{"compound": "AgOsCl6", "space_group": "P42/m", "method": "DFT-HSE06", "theoretical minimum direct energy gap [eV]": 1.68}
{"compound": "BaCa2Si2", "space_group": "P21/m", "method": "DFT-r2SCAN", "5d-projected local density of states at the Fermi level per eV per barium atom": 0.16, "3d-projected local density of states at the Fermi level per eV per calcium atom": 0.16, "3p-projected local density of states at the Fermi level per eV per silicon atom": 0.39}